When Ta8Nb2C7S [Cm] (close pair) is calculated with r²SCAN, the density of states within about 0.4 eV of the Fermi level is 0.335 states/eV per atom and the interaction energy of the pair (negative for attraction) is -0.580 eV. When neutral antisite Fe on the Ni sublattice in FePtNi2 [I4/mmm] (32-atom cell) is calculated with PBEsol, the density of states within about 0.4 eV of the Fermi level is 0.987 states/eV per atom, the spin polarisation near the Fermi level is -45.32 %, the net spin moment of the cell is 38.8 μB and the largest spin moment on one atom is 2.946 μB. We ran HSE06 on In substituting for Ga in Ga2Al4P3Sb3 [P-4m2] (25% In) and found that its calculated widest gap near the Fermi level is 0.987 eV and its calculated gap between filled and empty levels is 0.987 eV. We ran BEEF-vdW on LaScCu3Ni [P3m1] and found that its calculated band gap is 0.00 eV. We ran HSE06 on a substitutional Ti impurity at the Sc site in ScZr3O [Pm-3m] (1 in 8) and found that its substitution energy is -0.11 eV. We ran r²SCAN on a neutral K vacancy (6-fold site) in K3TcC4N4O2 [P-1] (28-atom cell) and found that its mean outward shift of the defect site's first shell of neighbours is 0.102 Å and its largest shift of a host atom is 0.186 Å. When a neutral Ge vacancy (site 7 of 8) in Sn5Ge8C [Cm] (42-atom cell) is calculated with r²SCAN, the calculated gap between filled and empty levels is 0.000 eV. We ran PBEsol on PdFeCu3Ni2 [P1] and found that its volume is 11.6 Å³/atom. We ran vdW-DF2 on a (010)-oriented surface of lapieite (CuNiSbS3) (11.1 Å film) (remark: doubtful: it includes the strain energy of another functional's geometry) and found that its surface energy is 0.50 J/m2. We ran r²SCAN on a neutral Ge-on-C antisite in Ge3Si2C [P3m1] (54-atom cell, from the pure elements) and found that its formation energy is -2.23 eV. We ran HSE06 on the GdRu2B2 (001) surface [Fddd] (7.3 Å film) and found that its density of states within about 0.2 eV of the Fermi level is 0.249 states/eV per atom, its spin polarisation near the Fermi level is 9.35 % and its largest spin moment on one atom is 7.072 μB. We ran r²SCAN on Se substituting for P in Ga3NP2 [Imm2] (1 in 10) and found that its lattice constant a is 3.673 Å, its lattice constant b is 10.97 Å, its lattice constant c is 5.101 Å, its mean distance from the doped site to its 4 nearest neighbours is 2.499 Å and its change in volume per atom is 1.442 %.